Computed values

We ran HSE06 ΔSCF on r²SCAN+rVV10 geometries on a Si atom (in C5H15N2Si; bonded to 2 N and C, and to O of the surface) of the adsorbed product of the step O-H* + SiMe2(NMe2)2 → O-SiMe(NMe2)2* + CH4 on α-cristobalite SiO2(101) surface with 4.9 single silanol groups per nm² (θ = 0.61 nm⁻²) (remark: its lab check passed, but had no case like this; the product may have lower forms) and found that its Si 2p3/2 XPS binding energy referred to the vacuum level of the surface before adsorption and calibrated to a single measured peak is 107.06 eV and its Si 2p3/2 CLS relative to the substrate component is -1.63 eV. We ran r²SCAN ΔSCF on r²SCAN+rVV10 geometries on a Si atom (in Br3Si; bonded to 3 Br, and to Si of the surface) of reacted SiBr4 (split into Br3Si (on Si) and Br (on Si)) on bare Si(100) p(2×2) surface with tilted dimers (θ = 0.85 nm⁻²) (remark: its lab check passed, but had no case like this; other products may be lower) and found that its Si 2p3/2 XPS binding energy referred to the vacuum level of the surface before adsorption and calibrated to a single measured peak is 107.09 eV, its Si 2p3/2 CLS relative to the substrate component is 2.84 eV, its Si 2p3/2 XPS shift due to initial-state effects, measured from the substrate's own peak is 2.20 eV and its final-state term of ΔEB(Si 2p3/2) relative to the substrate peak is 0.64 eV.